| Formula | Case | Theory | Remark | In 3d binding energy relative to the average for indium in the defect-free film [eV] |
|---|---|---|---|---|
| amorphous InGaZnO4 | In atom (with a share of the trapped electrons; neighbours O at 2.17, 2.28 and 2.34 Å; nearest metal In at 2.97 Å; 3.02 Å from the defect) at interstitial H (charge -1; as a hydroxyl; nearest metals Ga at 2.5 Å, Ga at 2.5 Å, Ga at 2.8 Å, Ga at 2.9 Å and In at 3.0 Å) | r²SCAN ΔSCF | not checked against measurements; a learned potential made the glass; metals trap two of the electrons, and in HSE06 such forms are almost never as stable as charge +1; includes a lasting rearrangement of the glass; without the cell's charged background, about 0.2 eV higher per unit of positive charge | -0.06 |